compound  space group  theory  formation energy [eV/atom]
Fe4Ir  R-3m  DFT (r2SCAN)  -0.14
orthorhombic Nb₂HfB₄  Immm, No. 71  DFT (r2SCAN)  -0.94
rhombohedral SmCsSe₂  R3̄m, No. 166  r²SCAN+rVV10  -2.04
K2Dy4Cu4Se9  C2/m  DFT (r2SCAN)  -1.51
monoclinic Nb₃Te₂  C2/m, No. 12  r²SCAN+rVV10  -0.33
triclinic TaTiSbO₆  P1̄, No. 2  r²SCAN+U  -2.77
orthorhombic Al₅Cu₇Mg  Imm2, No. 44  DFT (r2SCAN)  -0.20
SrZnCo(PO4)2  P-1  r²SCAN+U  -2.51
monoclinic CaAsS₃  C2/m, No. 12  r²SCAN+rVV10  -0.98
Y3Fe2Si3  Cmcm  DFT (r2SCAN)  -0.64
hexagonal VTa  P6₃/mmc, No. 194  DFT (r2SCAN)  -0.08
monoclinic Zr₄YN₄  Cm, No. 8  r²SCAN+rVV10  -1.79